First-principles data

When CuIn2PS2 [I-4m2, No. 119] is calculated with HSE06 hybrid DFT, the calculated band gap is 0.99 eV.

We ran HSE06 hybrid DFT on La7O30Ta3W4 [R3, No. 146] and found that its calculated band gap is 5.01 eV.

We ran r2SCAN meta-GGA on BeDy2Ru2 [Immm, No. 71] (remark: 4f levels left out) and found that its calculated band gap is 0.00 eV.

We ran r2SCAN+rVV10 on BaBr6Ca2 [P-31m, No. 162] and found that its calculated band gap is 5.36 eV.